Calculated properties

1. β-manganese dioxide (P42/mnm, No. 136): PW91 magnetic moment 0.0 μ_B/atom
2. CoCO3 (R-3c), on the lattice of MnCO3: B3LYP theoretical minimum direct band gap 4.643 eV, max. atomic spin moment ms 2.677 μ_B
3. Bi1 Ca6 N2 Si1 (Fm-3m, No. 225): GGA-PBEsol DOS within ~0.2 eV of EF 0.506 states/eV per atom
4. Mg1 O1 S1 Sr1 (R3m, No. 160): revPBE theoretical bandgap 2.4 eV